Formula  Space group  Case  expt.  Functional  Remark  Result
Hg2SnBr6  P-1  -  -  r²SCAN+rVV10  without LO-TO splitting  ω_max(Γ) 223 cm^-1
Li2CN2  I4/mmm  -  density = 1.51 g/cm³ (tetragonal)  HSE06  -  theoretical direct band gap 4.87 eV; crystallographic density D_x 1.54 g/cm³
SrMg2P2  P-3m1  -  -  r2SCAN  -  maximum eigenvalue of the hole effective-mass tensor 0.78 m0; splitting between the top two valence bands at the VBM 0.00 eV; minimum CB to CB+1 separation ΔE_min around the CBM 1.52 eV; minimum splitting between the top two valence bands near the VBM 0.00 eV; abs(E_c↑ − E_c↓) 0.00 eV; energy separation between the VBM and the opposite-spin valence band edge 0.00 eV
KNa(IO3)2  P21/c  -  -  DD-r²SCANH with spin-orbit coupling  -  DD-r2SCANH minimum direct gap minus fundamental gap 0.19 eV
β-ZrNI  -  -  -  r²SCAN+rVV10  -  volume 21 Å³ per atom
tetragonal Mo2B  I4/mcm  -  density = 9.26 g/cm³ (tetragonal)  r2SCAN  -  crystallographic density D_x 9.20 g/cm³; energy above the lowest-energy combination of other phases 24 meV/atom; electronic density of states at the Fermi level N(E_F) 0.66 per eV per atom
Tl2TeO3  P-3  -  -  r²SCAN+rVV10  -  crystallographic density D_x 7.79 g/cm³; cohesive energy E_c 3.58 eV per atom
Lu2InC  P63/mmc  wavelength: 633, thickness: 10  -  PBEsol, for the best-conducting or the mean polarisation  -  lowest plasmon excitation energy (polarization-averaged or polarized along the best-conducting direction) 13.37 eV
RbHTeO3  P-1  -  -  r2SCAN  -  formation energy -1.4 eV per atom
Hf2S  P63/mmc  -  -  r2SCAN  -  net magnetic moment μ 0.0 μB/atom
Mg2RhPd  Fm-3m  -  -  PBEsol  -  formation energy -0.6 eV per atom
ScIrSn4  I4/mcm  -  -  r2SCAN  -  formation energy -0.3 eV per atom
TlBiO2  P2/c  -  -  HSE06  -  net magnetic moment μ 0.0 μB/atom
Ca2Pd3Al  R-3m  -  -  r2SCAN  -  theoretical band gap 0.0 eV
Cs3PO4  R3  -  -  r2SCAN  -  crystallographic density D_x 4.55 g/cm³; cohesive energy E_c 4.32 eV per atom
Hg2SnCl6  C2/m  -  -  r²SCAN+rVV10  -  volume 27 Å³ per atom
Sr2AtIF2  P4mm  -  -  DD-RSH-CAM with spin-orbit coupling  -  theoretical E_g^dir − E_g (DD-RSH-CAM) 0.00 eV
Cs7RbTe2S10  P1  -  -  HSE06  -  theoretical band gap 2.2 eV
Cs4CaF6  R-3m  -  -  r2SCAN  -  formation energy -3.2 eV per atom
NaBaNiSn  Cmcm  -  -  r2SCAN  -  volume 36 Å³ per atom
BaPdBi  P63/mmc  -  -  r2SCAN  -  net magnetic moment μ 0.0 μB/atom
CaCd2In  P4/mmm  wavelength: 633, thickness: 10  -  PBEsol, for the best-conducting or the mean polarisation  -  lowest plasmon excitation energy (polarization-averaged or polarized along the best-conducting direction) 9.75 eV
gamma-Sn3N4  -  -  -  r2SCAN  -  m*_DOS,e 0.12 m0; lightest principal electron mass 0.12 m0; electron effective mass in the heaviest direction 0.12 m0; CB to CB+1 separation ΔE at the CBM k-point 1.31 eV; hole density-of-states effective mass 14.94 m0; effective hole mass m_h* along the direction of smallest mass 2.33 m0
ScCr3Se4S2  P-1  -  -  r2SCAN  -  maximum local moment m_max 2.88 μB; saturation magnetisation μ_0M_s 0.51 T; min(E_non-FM) − E_FM 14 meV per magnetic atom
LuSbTe  P4/nmm  -  -  PBEsol  -  logarithmic average phonon frequency ω_log 10.7 meV; λ⟨ω²⟩ 54 meV²
γ-CuI  -  -  refractive index = 2.345 (marshite, at 589 nm)  r²SCAN, of the electrons alone  -  birefringence magnitude 0.000; optical refractive index 2.399
Hf2PdH2  I4/mmm  -  -  r2SCAN  -  crystallographic density D_x 12.38 g/cm³; energy above the lowest-energy combination of other phases 52 meV/atom; electronic density of states at the Fermi level N(E_F) 0.73 per eV per atom
CaMg2Pt  Pnma  -  -  PBEsol  -  formation energy -0.6 eV per atom
AlTi3N2  P63/mmc  -  -  r²SCAN, from the optical spectrum  -  ħω_p (Drude) 2.72 eV
Ba3Y(PO4)3  R3c  -  -  r2SCAN  -  formation energy -3.2 eV per atom
Mg7Bi  P-3m1  -  -  r2SCAN  -  crystallographic density D_x 3.26 g/cm³; cohesive energy E_c 1.74 eV per atom; electronic density of states at the Fermi level N(E_F) 0.42 per eV per atom
HgSbS2Br  C2/m  -  -  HSE06+D3  -  net magnetic moment μ 0.0 μB/atom